First-principles data

According to r2SCAN+rVV10, a single Ir adatom at an In-substituted A-type step of Ir(111), with every second edge atom replaced by In (remark: this method missed its lab check on barriers; the adatom is metastable, as it's lower once it enters or rearranges the surface; the added element's arrangement is assumed) has a step-descent barrier by exchange, from the upper step edge of 0.158 eV and an Ehrlich–Schwoebel barrier for exchange (step-descent saddle energy minus terrace saddle energy) of -0.353 eV.